ZrTiPd in P4/nmm
functional: DFT (r2SCAN)
calculated density: 7.56 g/cm³
decomposition energy (negative if stable): 20 meV/atom
energy of cohesion: 5.28 eV/atom
electronic DOS g(EF): 0.84 per eV per atom